crystal & functional & remark & result \\
\hline
rhombohedral KSmS$_{2}$(10-14)/β-BaCu$_{4}$S$_{3}$(011) interface & r²SCAN+rVV10 with HSE06 band edges & 4f levels left out & barrier height for holes going from KSmS$_{2}$ to BaCu$_{4}$S$_{3}$ -1.21 eV; barrier height for electrons going from BaCu$_{4}$S$_{3}$ to KSmS$_{2}$ 1.01 eV \\
zinc-blende ZnTe(110)/cubic CdS(110) interface & HSE06 & - & barrier height for holes going from ZnTe to CdS 1.36 eV \\
rhombohedral GeTe(11-20)/trigonal Sm$_{2}$O$_{2}$S(0001) interface & r²SCAN+rVV10 with HSE06 band edges & 4f levels left out & barrier height for holes going from GeTe to Sm$_{2}$O$_{2}$S 2.15 eV; barrier height for electrons going from Sm$_{2}$O$_{2}$S to GeTe -1.07 eV \\
cubic ScNiBi(110)/hexagonal BN(0001) interface & r²SCAN+rVV10 with HSE06 band edges & - & barrier height for holes going from ScNiBi to BN 3.35 eV; barrier height for electrons going from BN to ScNiBi -1.96 eV \\
cubic ZnS(100)/cubic AlP(100) interface, coincidence cell 2 & r²SCAN+rVV10 with HSE06 band edges & - & barrier height for holes going from ZnS to AlP -0.20 eV \\
hexagonal CdS(11-20)/antiperovskite K$_{3}$OI(110) interface & r²SCAN+rVV10 with HSE06 band edges & - & barrier height for holes going from CdS to K$_{3}$OI -1.80 eV; barrier height for electrons going from K$_{3}$OI to CdS -1.96 eV \\
tetragonal ZnSnAs$_{2}$(110)/tetragonal AlGaAs$_{2}$(112) [zincblende (110)] interface, coincidence cell 3 & r²SCAN+rVV10 & not checked against measurements & barrier height for holes going from ZnSnAs$_{2}$ to AlGaAs$_{2}$ 0.37 eV; barrier height for electrons going from AlGaAs$_{2}$ to ZnSnAs$_{2}$ -0.72 eV \\
I-42d AgGaSe2(101) on I-42d AgInS2(101) & r²SCAN+rVV10 with HSE06 band edges & not checked against measurements & barrier height for holes going from AgGaSe$_{2}$ to AgInS$_{2}$ 0.35 eV; barrier height for electrons going from AgInS$_{2}$ to AgGaSe$_{2}$ 0.28 eV \\
F-43m ZnS(110) on P-4m2 Ga2AsP(100) [zincblende (110)], fit 3 & r²SCAN+rVV10 & this method missed its lab check & barrier height for holes going from ZnS to Ga$_{2}$AsP -1.24 eV; barrier height for electrons going from Ga$_{2}$AsP to ZnS 0.08 eV \\
orthorhombic SiS$_{2}$(100)/cubic CdTe(111)B interface & r²SCAN+rVV10 with HSE06 band edges & - & barrier height for holes going from SiS$_{2}$ to CdTe -2.17 eV; barrier height for electrons going from CdTe to SiS$_{2}$ 0.41 eV \\
cubic InAs(110)/olivine-type BeAl$_{2}$O$_{4}$(010) interface & r²SCAN+rVV10 with HSE06 band edges & - & barrier height for holes going from InAs to BeAl$_{2}$O$_{4}$ 3.71 eV; barrier height for electrons going from BeAl$_{2}$O$_{4}$ to InAs -4.40 eV \\
C2/c GdNbO4(110) on P-4m2 HgCdTe2(100) [zincblende (110)] & r²SCAN+rVV10 with HSE06 band edges & 4f levels left out & barrier height for holes going from GdNbO$_{4}$ to HgCdTe$_{2}$ -2.16 eV; barrier height for electrons going from HgCdTe$_{2}$ to GdNbO$_{4}$ 2.59 eV \\
Pmc21 InGaN2(110) [wurtzite (10-10)] on Pmn21 Ag3PSe4(110) & r²SCAN+rVV10 with HSE06 band edges & - & barrier height for holes going from InGaN$_{2}$ to Ag$_{3}$PSe$_{4}$ -0.52 eV; barrier height for electrons going from Ag$_{3}$PSe$_{4}$ to InGaN$_{2}$ -0.26 eV \\
orthorhombic GeS(001)/tetragonal CsAuCl$_{3}$(112) interface & r²SCAN+rVV10 with HSE06 band edges & - & barrier height for holes going from GeS to CsAuCl$_{3}$ 0.95 eV; barrier height for electrons going from CsAuCl$_{3}$ to GeS 1.80 eV \\
cubic InP(110)/cubic CdSe(110) interface & HSE06 & - & barrier height for holes going from InP to CdSe 0.41 eV \\
L-Mg$_{2}$NF(001)/cubic IrP$_{3}$(100) interface & r²SCAN+rVV10 with HSE06 band edges & - & barrier height for holes going from Mg$_{2}$NF to IrP$_{3}$ -2.13 eV; barrier height for electrons going from IrP$_{3}$ to Mg$_{2}$NF 0.85 eV \\
I-42d ZnSnP2(100) on F-43m AlAs(100), fit 2 & r²SCAN+rVV10 with HSE06 band edges & not checked against measurements & barrier height for holes going from ZnSnP$_{2}$ to AlAs 0.23 eV; barrier height for electrons going from AlAs to ZnSnP$_{2}$ -0.04 eV \\
zinc-blende AlSb(110)/cubic La$_{2}$Hf$_{2}$O$_{7}$(110) interface & r²SCAN+rVV10 with HSE06 band edges & - & barrier height for holes going from AlSb to La$_{2}$Hf$_{2}$O$_{7}$ 2.96 eV; barrier height for electrons going from La$_{2}$Hf$_{2}$O$_{7}$ to AlSb -1.39 eV \\
F-43m ZnS(110) on F-43m BeSe(110) & HSE06 & - & barrier height for holes going from ZnS to BeSe -0.59 eV \\
trigonal La$_{2}$O$_{3}$(01-11)/rhombohedral GeSb$_{2}$Te$_{4}$(0001) interface & r²SCAN+rVV10 with HSE06 band edges & - & barrier height for holes going from La$_{2}$O$_{3}$ to GeSb$_{2}$Te$_{4}$ -1.61 eV \\
cubic SrF$_{2}$(110)/cubic Ho$_{2}$O$_{3}$(110) interface & r²SCAN+rVV10 with HSE06 band edges & 4f levels left out & barrier height for holes going from SrF$_{2}$ to Ho$_{2}$O$_{3}$ -3.05 eV; barrier height for electrons going from Ho$_{2}$O$_{3}$ to SrF$_{2}$ 0.48 eV \\
orthorhombic AlGaN$_{2}$(100) [wurtzite (11-20)]/cubic LaAlO$_{3}$(100) interface & r²SCAN+rVV10 with HSE06 band edges & - & barrier height for holes going from AlGaN$_{2}$ to LaAlO$_{3}$ 1.79 eV; barrier height for electrons going from LaAlO$_{3}$ to AlGaN$_{2}$ 1.31 eV \\
monoclinic Al$_{2}$O$_{3}$(100)/rhombohedral Sr$_{2}$NI(0001) interface & r²SCAN+rVV10 with HSE06 band edges & - & barrier height for holes going from Al$_{2}$O$_{3}$ to Sr$_{2}$NI -1.80 eV; barrier height for electrons going from Sr$_{2}$NI to Al$_{2}$O$_{3}$ 2.04 eV \\
tetragonal ZnGeAs$_{2}$(100)/chalcopyrite MgGeP$_{2}$(001) interface & r²SCAN+rVV10 with dielectric-dependent hybrid r²SCAN band edges & not checked against measurements & barrier height for holes going from ZnGeAs$_{2}$ to MgGeP$_{2}$ 0.80 eV; barrier height for electrons going from MgGeP$_{2}$ to ZnGeAs$_{2}$ -0.49 eV \\
orthorhombic AlGaN$_{2}$(010) [wurtzite (10-10)]/monoclinic As$_{2}$Te$_{3}$(100) interface & r²SCAN+rVV10 with HSE06 band edges & - & barrier height for holes going from AlGaN$_{2}$ to As$_{2}$Te$_{3}$ -1.46 eV; barrier height for electrons going from As$_{2}$Te$_{3}$ to AlGaN$_{2}$ 2.26 eV \\
P-4m2 AlInP2(112) [zincblende (110)] on Pm-3m Ca3PN(110) & r²SCAN+rVV10 with HSE06 band edges & - & barrier height for holes going from AlInP$_{2}$ to Ca$_{3}$PN -1.17 eV; barrier height for electrons going from Ca$_{3}$PN to AlInP$_{2}$ -0.60 eV \\
tetragonal CuAlS$_{2}$(110)/tetragonal InGaAs$_{2}$(100) [zincblende (110)] interface & r²SCAN+rVV10 with HSE06 band edges & - & barrier height for holes going from CuAlS$_{2}$ to InGaAs$_{2}$ -1.02 eV; barrier height for electrons going from InGaAs$_{2}$ to CuAlS$_{2}$ 1.56 eV \\
monoclinic In$_{6}$S$_{7}$(101)/tetragonal PbTiO$_{3}$(100) interface & r²SCAN+rVV10 with HSE06 band edges & - & barrier height for holes going from In$_{6}$S$_{7}$ to PbTiO$_{3}$ 1.64 eV; barrier height for electrons going from PbTiO$_{3}$ to In$_{6}$S$_{7}$ -0.51 eV \\
tetragonal AgInSe$_{2}$(110)/zinc-blende ZnTe(110) interface & r²SCAN+rVV10 with dielectric-dependent hybrid r²SCAN band edges & not checked against measurements & barrier height for holes going from AgInSe$_{2}$ to ZnTe -0.33 eV; barrier height for electrons going from ZnTe to AgInSe$_{2}$ -1.58 eV \\
cubic La$_{2}$Hf$_{2}$O$_{7}$(110)/cubic CdSe(110) interface & r²SCAN+rVV10 with HSE06 band edges & - & barrier height for holes going from La$_{2}$Hf$_{2}$O$_{7}$ to CdSe -1.25 eV; barrier height for electrons going from CdSe to La$_{2}$Hf$_{2}$O$_{7}$ 3.27 eV \\
cubic InAs(110)/cubic GeTe(110) interface & r²SCAN+rVV10 with HSE06 band edges & - & barrier height for holes going from InAs to GeTe -0.65 eV; barrier height for electrons going from GeTe to InAs -0.64 eV \\
tetragonal AlInP$_{2}$(100) [zincblende (110)]/monoclinic Nb$_{2}$O$_{5}$(100) interface & r²SCAN+rVV10 with HSE06 band edges & - & barrier height for holes going from AlInP$_{2}$ to Nb$_{2}$O$_{5}$ 2.74 eV; barrier height for electrons going from Nb$_{2}$O$_{5}$ to AlInP$_{2}$ 0.82 eV \\